Relaxed structures from a DFT study of EtOH adsorbed on bare TiC(100)

They can include metastable forms and reference structures, such as a clean host or a free molecule. Learned potentials proposed many of the starting structures, and made any amorphous part.

A slab (C54H6OTi52), relaxed in r2SCAN+rVV10 with the first 52 atoms held:
113
Lattice="11.0156 0 0 0 11.0156 0 0 0 28" pbc="T T F"
C 0 0 5
Ti 2.118 0.424 5
C 4.237 0.847 5
Ti 6.355 1.271 5
C 8.473 1.695 5
Ti 10.592 2.118 5
C 1.695 2.542 5
Ti 3.813 2.966 5
C 5.931 3.389 5
Ti 8.05 3.813 5
C 10.168 4.237 5
Ti 1.271 4.66 5
C 3.389 5.084 5
Ti 5.508 5.508 5
C 7.626 5.931 5
Ti 9.745 6.355 5
C 0.847 6.779 5
Ti 2.966 7.203 5
C 5.084 7.626 5
Ti 7.203 8.05 5
C 9.321 8.473 5
Ti 0.424 8.897 5
C 2.542 9.321 5
Ti 4.66 9.745 5
C 6.779 10.168 5
Ti 8.897 10.592 5
Ti 0 0 7.16
C 2.118 0.424 7.16
Ti 4.237 0.847 7.16
C 6.355 1.271 7.16
Ti 8.473 1.695 7.16
C 10.592 2.118 7.16
Ti 1.695 2.542 7.16
C 3.813 2.966 7.16
Ti 5.931 3.389 7.16
C 8.05 3.813 7.16
Ti 10.168 4.237 7.16
C 1.271 4.66 7.16
Ti 3.389 5.084 7.16
C 5.508 5.508 7.16
Ti 7.626 5.931 7.16
C 9.745 6.355 7.16
Ti 0.847 6.779 7.16
C 2.966 7.203 7.16
Ti 5.084 7.626 7.16
C 7.203 8.05 7.16
Ti 9.321 8.473 7.16
C 0.424 8.897 7.16
Ti 2.542 9.321 7.16
C 4.66 9.745 7.16
Ti 6.779 10.168 7.16
C 8.897 10.592 7.16
Ti 2.119 0.423 9.293
C 4.236 0.847 9.32
Ti 6.355 1.273 9.291
C 8.473 1.696 9.318
Ti 10.591 2.12 9.292
C 1.695 2.542 9.32
Ti 3.813 2.966 9.294
C 5.931 3.389 9.32
Ti 8.05 3.812 9.292
C 10.169 4.235 9.318
Ti 1.271 4.66 9.292
C 3.39 5.084 9.321
Ti 5.508 5.509 9.293
C 7.627 5.934 9.323
Ti 9.743 6.364 9.303
C 0.847 6.78 9.322
Ti 2.966 7.203 9.294
C 5.084 7.626 9.321
Ti 7.213 8.051 9.303
C 9.321 8.474 9.324
Ti 0.415 8.895 9.301
C 2.542 9.321 9.321
Ti 4.659 9.743 9.293
C 6.78 10.166 9.322
Ti 8.9 10.582 9.302
C -0.001 11.014 9.322
Ti 0.004 0.007 11.391
Ti 4.236 0.848 11.397
Ti 8.474 1.693 11.393
Ti 1.695 2.543 11.397
Ti 5.931 3.389 11.397
Ti 10.168 4.239 11.395
Ti 3.39 5.084 11.397
Ti 7.625 5.924 11.395
Ti 0.852 6.773 11.396
Ti 5.085 7.627 11.397
Ti 2.541 9.321 11.396
Ti 6.772 10.175 11.388
C 2.118 0.424 11.505
C 6.353 1.271 11.504
C 10.593 2.117 11.504
C 3.812 2.966 11.504
C 8.048 3.812 11.504
C 1.272 4.659 11.504
C 5.507 5.506 11.504
C 9.749 6.338 11.494
C 2.965 7.201 11.505
C 7.189 8.048 11.522
Ti 9.331 8.473 11.492
C 0.432 8.899 11.513
C 4.659 9.747 11.504
C 8.893 10.607 11.502
O 9.178 8.438 13.728
H 8.216 8.419 13.826
H 9.408 10.425 14.277
H 10.816 9.365 14.445
C 9.739 9.434 14.606
C 9.365 9.162 16.043
H 8.283 9.22 16.185
H 9.704 8.173 16.353
H 9.825 9.907 16.694

A slab (C54H6OTi52), relaxed in r2SCAN+rVV10 with the first 52 atoms held:
113
Lattice="11.0156 0 0 0 11.0156 0 0 0 28" pbc="T T F"
C 0 0 5
Ti 2.118 0.424 5
C 4.237 0.847 5
Ti 6.355 1.271 5
C 8.473 1.695 5
Ti 10.592 2.118 5
C 1.695 2.542 5
Ti 3.813 2.966 5
C 5.931 3.389 5
Ti 8.05 3.813 5
C 10.168 4.237 5
Ti 1.271 4.66 5
C 3.389 5.084 5
Ti 5.508 5.508 5
C 7.626 5.931 5
Ti 9.745 6.355 5
C 0.847 6.779 5
Ti 2.966 7.203 5
C 5.084 7.626 5
Ti 7.203 8.05 5
C 9.321 8.473 5
Ti 0.424 8.897 5
C 2.542 9.321 5
Ti 4.66 9.745 5
C 6.779 10.168 5
Ti 8.897 10.592 5
Ti 0 0 7.16
C 2.118 0.424 7.16
Ti 4.237 0.847 7.16
C 6.355 1.271 7.16
Ti 8.473 1.695 7.16
C 10.592 2.118 7.16
Ti 1.695 2.542 7.16
C 3.813 2.966 7.16
Ti 5.931 3.389 7.16
C 8.05 3.813 7.16
Ti 10.168 4.237 7.16
C 1.271 4.66 7.16
Ti 3.389 5.084 7.16
C 5.508 5.508 7.16
Ti 7.626 5.931 7.16
C 9.745 6.355 7.16
Ti 0.847 6.779 7.16
C 2.966 7.203 7.16
Ti 5.084 7.626 7.16
C 7.203 8.05 7.16
Ti 9.321 8.473 7.16
C 0.424 8.897 7.16
Ti 2.542 9.321 7.16
C 4.66 9.745 7.16
Ti 6.779 10.168 7.16
C 8.897 10.592 7.16
Ti 2.12 0.423 9.292
C 4.236 0.847 9.32
Ti 6.356 1.272 9.293
C 8.474 1.695 9.321
Ti 10.591 2.119 9.293
C 1.695 2.542 9.32
Ti 3.813 2.966 9.294
C 5.931 3.389 9.321
Ti 8.05 3.812 9.293
C 10.168 4.236 9.32
Ti 1.271 4.66 9.293
C 3.389 5.084 9.32
Ti 5.507 5.508 9.292
C 7.627 5.931 9.321
Ti 9.743 6.363 9.301
C 0.846 6.779 9.322
Ti 2.966 7.203 9.293
C 5.083 7.626 9.319
Ti 7.213 8.051 9.302
C 9.32 8.473 9.326
Ti 0.414 8.894 9.303
C 2.543 9.321 9.319
Ti 4.658 9.744 9.292
C 6.781 10.168 9.323
Ti 8.9 10.582 9.304
C 11.014 11.014 9.323
Ti 0.007 0.005 11.391
Ti 4.236 0.847 11.397
Ti 8.474 1.694 11.397
Ti 1.695 2.543 11.397
Ti 5.931 3.388 11.398
Ti 10.169 4.237 11.395
Ti 3.39 5.084 11.397
Ti 7.621 5.925 11.392
Ti 0.852 6.776 11.397
Ti 5.085 7.626 11.393
Ti 2.539 9.32 11.396
Ti 6.769 10.172 11.388
C 2.119 0.426 11.503
C 6.353 1.273 11.503
C 10.595 2.121 11.504
C 3.813 2.967 11.504
C 8.049 3.815 11.505
C 1.272 4.661 11.504
C 5.507 5.507 11.505
C 9.748 6.347 11.504
C 2.966 7.202 11.504
C 7.189 8.045 11.501
Ti 9.322 8.457 11.493
C 0.437 8.9 11.501
C 4.661 9.747 11.504
C 8.896 10.61 11.52
H 9.184 9.699 13.642
O 9.277 8.739 13.758
H 8.399 6.23 14.044
H 7.27 8.454 14.215
C 8.252 8.287 14.671
C 8.467 6.825 14.958
H 9.456 6.654 15.386
H 8.329 8.879 15.586
H 7.711 6.469 15.659

A slab (C54H6OTi52), relaxed in r2SCAN+rVV10 with the first 52 atoms held:
113
Lattice="11.0156 0 0 0 11.0156 0 0 0 28" pbc="T T F"
C 0 0 5
Ti 2.118 0.424 5
C 4.237 0.847 5
Ti 6.355 1.271 5
C 8.473 1.695 5
Ti 10.592 2.118 5
C 1.695 2.542 5
Ti 3.813 2.966 5
C 5.931 3.389 5
Ti 8.05 3.813 5
C 10.168 4.237 5
Ti 1.271 4.66 5
C 3.389 5.084 5
Ti 5.508 5.508 5
C 7.626 5.931 5
Ti 9.745 6.355 5
C 0.847 6.779 5
Ti 2.966 7.203 5
C 5.084 7.626 5
Ti 7.203 8.05 5
C 9.321 8.473 5
Ti 0.424 8.897 5
C 2.542 9.321 5
Ti 4.66 9.745 5
C 6.779 10.168 5
Ti 8.897 10.592 5
Ti 0 0 7.16
C 2.118 0.424 7.16
Ti 4.237 0.847 7.16
C 6.355 1.271 7.16
Ti 8.473 1.695 7.16
C 10.592 2.118 7.16
Ti 1.695 2.542 7.16
C 3.813 2.966 7.16
Ti 5.931 3.389 7.16
C 8.05 3.813 7.16
Ti 10.168 4.237 7.16
C 1.271 4.66 7.16
Ti 3.389 5.084 7.16
C 5.508 5.508 7.16
Ti 7.626 5.931 7.16
C 9.745 6.355 7.16
Ti 0.847 6.779 7.16
C 2.966 7.203 7.16
Ti 5.084 7.626 7.16
C 7.203 8.05 7.16
Ti 9.321 8.473 7.16
C 0.424 8.897 7.16
Ti 2.542 9.321 7.16
C 4.66 9.745 7.16
Ti 6.779 10.168 7.16
C 8.897 10.592 7.16
C 0 -0.001 9.321
Ti 2.119 0.423 9.292
C 4.236 0.847 9.32
Ti 6.355 1.272 9.292
C 8.473 1.696 9.319
Ti 10.591 2.12 9.292
C 1.695 2.542 9.32
Ti 3.813 2.966 9.294
C 5.931 3.389 9.32
Ti 8.051 3.811 9.292
C 10.169 4.236 9.319
Ti 1.27 4.66 9.293
C 3.389 5.084 9.321
Ti 5.507 5.508 9.293
C 7.627 5.934 9.323
Ti 9.744 6.365 9.303
C 0.847 6.78 9.322
Ti 2.966 7.203 9.294
C 5.084 7.626 9.321
Ti 7.213 8.051 9.304
C 9.321 8.474 9.326
Ti 0.415 8.895 9.301
C 2.543 9.321 9.32
Ti 4.659 9.743 9.293
C 6.78 10.166 9.323
Ti 8.9 10.582 9.302
Ti 0.005 0.007 11.391
Ti 4.236 0.848 11.397
Ti 8.475 1.694 11.393
Ti 1.695 2.543 11.398
Ti 5.931 3.389 11.397
Ti 10.168 4.239 11.396
Ti 3.39 5.083 11.398
Ti 7.624 5.923 11.391
Ti 0.852 6.775 11.397
Ti 5.085 7.626 11.397
Ti 2.542 9.32 11.395
Ti 6.772 10.175 11.388
C 2.118 0.423 11.505
C 6.354 1.27 11.504
C 10.593 2.118 11.504
C 3.812 2.965 11.504
C 8.048 3.812 11.503
C 1.272 4.659 11.504
C 5.506 5.504 11.504
C 9.747 6.341 11.5
C 2.965 7.201 11.504
C 7.185 8.044 11.52
Ti 9.336 8.479 11.494
C 0.432 8.898 11.505
C 4.659 9.746 11.504
C 8.896 10.606 11.502
H 8.131 8.137 13.64
O 9.057 8.408 13.758
H 0.047 10.141 14.047
H 8.578 10.376 14.222
C 9.097 9.523 14.674
C 10.535 9.862 14.962
H 0.042 9.007 15.392
H 8.575 9.228 15.589
H 10.588 10.698 15.661

A slab (C54H6OTi52), relaxed in r2SCAN+rVV10 with the first 52 atoms held:
113
Lattice="11.0156 0 0 0 11.0156 0 0 0 28" pbc="T T F"
C 0 0 5
Ti 2.118 0.424 5
C 4.237 0.847 5
Ti 6.355 1.271 5
C 8.473 1.695 5
Ti 10.592 2.118 5
C 1.695 2.542 5
Ti 3.813 2.966 5
C 5.931 3.389 5
Ti 8.05 3.813 5
C 10.168 4.237 5
Ti 1.271 4.66 5
C 3.389 5.084 5
Ti 5.508 5.508 5
C 7.626 5.931 5
Ti 9.745 6.355 5
C 0.847 6.779 5
Ti 2.966 7.203 5
C 5.084 7.626 5
Ti 7.203 8.05 5
C 9.321 8.473 5
Ti 0.424 8.897 5
C 2.542 9.321 5
Ti 4.66 9.745 5
C 6.779 10.168 5
Ti 8.897 10.592 5
Ti 0 0 7.16
C 2.118 0.424 7.16
Ti 4.237 0.847 7.16
C 6.355 1.271 7.16
Ti 8.473 1.695 7.16
C 10.592 2.118 7.16
Ti 1.695 2.542 7.16
C 3.813 2.966 7.16
Ti 5.931 3.389 7.16
C 8.05 3.813 7.16
Ti 10.168 4.237 7.16
C 1.271 4.66 7.16
Ti 3.389 5.084 7.16
C 5.508 5.508 7.16
Ti 7.626 5.931 7.16
C 9.745 6.355 7.16
Ti 0.847 6.779 7.16
C 2.966 7.203 7.16
Ti 5.084 7.626 7.16
C 7.203 8.05 7.16
Ti 9.321 8.473 7.16
C 0.424 8.897 7.16
Ti 2.542 9.321 7.16
C 4.66 9.745 7.16
Ti 6.779 10.168 7.16
C 8.897 10.592 7.16
Ti 2.119 0.423 9.292
C 4.236 0.847 9.321
Ti 6.355 1.272 9.292
C 8.473 1.696 9.319
Ti 10.591 2.121 9.292
C 1.695 2.543 9.32
Ti 3.813 2.966 9.294
C 5.931 3.389 9.321
Ti 8.05 3.812 9.292
C 10.169 4.235 9.318
Ti 1.271 4.66 9.292
C 3.39 5.084 9.32
Ti 5.508 5.508 9.293
C 7.626 5.932 9.322
Ti 9.742 6.364 9.303
C 0.846 6.781 9.324
Ti 2.966 7.203 9.294
C 5.084 7.626 9.32
Ti 7.212 8.051 9.301
C 9.321 8.474 9.325
Ti 0.413 8.894 9.304
C 2.542 9.321 9.321
Ti 4.659 9.744 9.293
C 6.78 10.167 9.322
Ti 8.898 10.582 9.302
C -0.001 11.013 9.322
Ti 0.003 0.009 11.387
Ti 4.236 0.848 11.397
Ti 8.474 1.693 11.394
Ti 1.695 2.543 11.396
Ti 5.931 3.389 11.397
Ti 10.167 4.238 11.394
Ti 3.39 5.084 11.397
Ti 7.624 5.924 11.394
Ti 0.851 6.772 11.395
Ti 5.085 7.627 11.394
Ti 2.541 9.321 11.397
Ti 6.773 10.173 11.392
C 2.12 0.426 11.504
C 6.355 1.272 11.505
C 10.594 2.118 11.503
C 3.814 2.966 11.504
C 8.049 3.812 11.504
C 1.273 4.66 11.504
C 5.508 5.507 11.505
C 9.746 6.337 11.493
C 2.967 7.201 11.505
C 7.195 8.049 11.511
Ti 9.31 8.467 11.493
C 0.438 8.902 11.52
C 4.662 9.746 11.505
C 8.894 10.605 11.504
O 9.549 8.498 13.743
H 10.414 8.931 13.743
H 8.194 9.996 14.212
H 7.076 7.752 14.282
C 8.663 9.13 14.694
C 7.641 8.117 15.141
H 9.262 9.486 15.536
H 8.124 7.27 15.629
H 6.943 8.577 15.843

A slab (C54H6OTi52), relaxed in rev-vdW-DF2 with the first 52 atoms held:
113
Lattice="11.0101 0 0 0 11.0101 0 0 0 27.986" pbc="T T F"
C 0 0 4.998
Ti 2.117 0.424 4.998
C 4.235 0.847 4.998
Ti 6.352 1.27 4.998
C 8.469 1.694 4.998
Ti 10.587 2.117 4.998
C 1.694 2.541 4.998
Ti 3.811 2.965 4.998
C 5.928 3.387 4.998
Ti 8.046 3.811 4.998
C 10.163 4.235 4.998
Ti 1.27 4.658 4.998
C 3.387 5.082 4.998
Ti 5.505 5.505 4.998
C 7.622 5.928 4.998
Ti 9.74 6.352 4.998
C 0.847 6.776 4.998
Ti 2.965 7.199 4.998
C 5.082 7.622 4.998
Ti 7.199 8.046 4.998
C 9.316 8.469 4.998
Ti 0.424 8.893 4.998
C 2.541 9.316 4.998
Ti 4.658 9.74 4.998
C 6.776 10.163 4.998
Ti 8.893 10.587 4.998
Ti 0 0 7.156
C 2.117 0.424 7.156
Ti 4.235 0.847 7.156
C 6.352 1.27 7.156
Ti 8.469 1.694 7.156
C 10.587 2.117 7.156
Ti 1.694 2.541 7.156
C 3.811 2.965 7.156
Ti 5.928 3.387 7.156
C 8.046 3.811 7.156
Ti 10.163 4.235 7.156
C 1.27 4.658 7.156
Ti 3.387 5.082 7.156
C 5.505 5.505 7.156
Ti 7.622 5.928 7.156
C 9.74 6.352 7.156
Ti 0.847 6.776 7.156
C 2.965 7.199 7.156
Ti 5.082 7.622 7.156
C 7.199 8.046 7.156
Ti 9.316 8.469 7.156
C 0.424 8.893 7.156
Ti 2.541 9.316 7.156
C 4.658 9.74 7.156
Ti 6.776 10.163 7.156
C 8.893 10.587 7.156
Ti 2.118 0.423 9.286
C 4.234 0.847 9.313
Ti 6.352 1.272 9.285
C 8.469 1.695 9.311
Ti 10.586 2.119 9.285
C 1.694 2.541 9.313
Ti 3.811 2.964 9.287
C 5.928 3.387 9.313
Ti 8.046 3.81 9.286
C 10.164 4.233 9.311
Ti 1.27 4.657 9.286
C 3.388 5.082 9.314
Ti 5.505 5.506 9.287
C 7.623 5.93 9.316
Ti 9.739 6.361 9.295
C 0.847 6.776 9.315
Ti 2.965 7.199 9.287
C 5.082 7.622 9.314
Ti 7.209 8.047 9.296
C 9.316 8.47 9.318
Ti 0.415 8.891 9.294
C 2.541 9.316 9.314
Ti 4.657 9.739 9.286
C 6.776 10.162 9.314
Ti 8.895 10.578 9.294
C 0 11.009 9.314
Ti 0.004 0.006 11.383
Ti 4.234 0.847 11.389
Ti 8.47 1.693 11.385
Ti 1.694 2.542 11.389
Ti 5.928 3.387 11.389
Ti 10.163 4.236 11.386
Ti 3.388 5.081 11.389
Ti 7.621 5.922 11.386
Ti 0.851 6.77 11.388
Ti 5.082 7.623 11.389
Ti 2.54 9.316 11.388
Ti 6.769 10.17 11.38
C 2.117 0.424 11.505
C 6.35 1.27 11.504
C 10.587 2.116 11.504
C 3.811 2.964 11.504
C 8.044 3.811 11.503
C 1.271 4.657 11.504
C 5.504 5.503 11.504
C 9.744 6.335 11.494
C 2.964 7.197 11.505
C 7.185 8.044 11.52
Ti 9.326 8.469 11.478
C 0.431 8.895 11.513
C 4.656 9.742 11.504
C 8.889 10.601 11.502
O 9.152 8.414 13.734
H 8.177 8.375 13.803
H 9.305 10.418 14.297
H 10.76 9.402 14.465
C 9.673 9.43 14.624
C 9.305 9.137 16.064
H 8.213 9.157 16.206
H 9.68 8.152 16.373
H 9.741 9.901 16.724

A slab (C54H6OTi52), relaxed in vdW-DF2 with the first 52 atoms held:
113
Lattice="11.2415 0 0 0 11.2415 0 0 0 28.574" pbc="T T F"
C 0 0 5.103
Ti 2.161 0.433 5.103
C 4.324 0.864 5.103
Ti 6.485 1.297 5.103
C 8.647 1.73 5.103
Ti 10.809 2.161 5.103
C 1.73 2.594 5.103
Ti 3.891 3.027 5.103
C 6.053 3.459 5.103
Ti 8.215 3.891 5.103
C 10.376 4.324 5.103
Ti 1.297 4.755 5.103
C 3.459 5.188 5.103
Ti 5.621 5.621 5.103
C 7.782 6.053 5.103
Ti 9.945 6.485 5.103
C 0.864 6.918 5.103
Ti 3.027 7.351 5.103
C 5.188 7.782 5.103
Ti 7.351 8.215 5.103
C 9.512 8.647 5.103
Ti 0.433 9.079 5.103
C 2.594 9.512 5.103
Ti 4.755 9.945 5.103
C 6.918 10.376 5.103
Ti 9.079 10.809 5.103
Ti 0 0 7.307
C 2.161 0.433 7.307
Ti 4.324 0.864 7.307
C 6.485 1.297 7.307
Ti 8.647 1.73 7.307
C 10.809 2.161 7.307
Ti 1.73 2.594 7.307
C 3.891 3.027 7.307
Ti 6.053 3.459 7.307
C 8.215 3.891 7.307
Ti 10.376 4.324 7.307
C 1.297 4.755 7.307
Ti 3.459 5.188 7.307
C 5.621 5.621 7.307
Ti 7.782 6.053 7.307
C 9.945 6.485 7.307
Ti 0.864 6.918 7.307
C 3.027 7.351 7.307
Ti 5.188 7.782 7.307
C 7.351 8.215 7.307
Ti 9.512 8.647 7.307
C 0.433 9.079 7.307
Ti 2.594 9.512 7.307
C 4.755 9.945 7.307
Ti 6.918 10.376 7.307
C 9.079 10.809 7.307
Ti 2.163 0.432 9.477
C 4.323 0.865 9.511
Ti 6.485 1.299 9.476
C 8.647 1.731 9.509
Ti 10.808 2.164 9.477
C 1.73 2.595 9.511
Ti 3.891 3.026 9.479
C 6.053 3.458 9.511
Ti 8.216 3.889 9.477
C 10.377 4.321 9.509
Ti 1.297 4.755 9.477
C 3.459 5.189 9.511
Ti 5.62 5.622 9.479
C 7.783 6.056 9.514
Ti 9.943 6.497 9.491
C 0.864 6.919 9.513
Ti 3.027 7.351 9.479
C 5.188 7.782 9.512
Ti 7.363 8.217 9.49
C 9.512 8.648 9.516
Ti 0.422 9.077 9.488
C 2.594 9.512 9.511
Ti 4.754 9.943 9.478
C 6.919 10.375 9.513
Ti 9.083 10.797 9.489
C -0.001 11.24 9.512
Ti 0.006 0.009 11.613
Ti 4.323 0.865 11.62
Ti 8.648 1.728 11.617
Ti 1.73 2.596 11.62
Ti 6.053 3.458 11.62
Ti 10.377 4.326 11.618
Ti 3.46 5.188 11.62
Ti 7.78 6.045 11.617
Ti 0.871 6.911 11.619
Ti 5.19 7.783 11.62
Ti 2.593 9.512 11.619
Ti 6.91 10.384 11.612
C 2.161 0.433 11.733
C 6.483 1.297 11.732
C 10.81 2.161 11.732
C 3.89 3.026 11.732
C 8.213 3.891 11.732
C 1.298 4.755 11.732
C 5.619 5.618 11.732
C 9.948 6.467 11.721
C 3.026 7.348 11.733
C 7.335 8.212 11.749
Ti 9.523 8.648 11.723
C 0.44 9.082 11.743
C 4.754 9.946 11.733
C 9.076 10.825 11.731
O 9.363 8.584 14.041
H 8.399 8.525 14.172
H 10.993 9.58 14.742
H 9.518 10.564 14.717
C 9.927 9.582 14.968
C 9.652 9.2 16.419
H 10.066 8.216 16.646
H 8.578 9.183 16.624
H 10.109 9.934 17.087
